Calculated properties

## NiCoSi4 (R-3m)
r²SCAN+rVV10 results
density of electronic states g(E) within roughly 0.2 eV on either side of the Fermi level: 0.165 states/eV per atom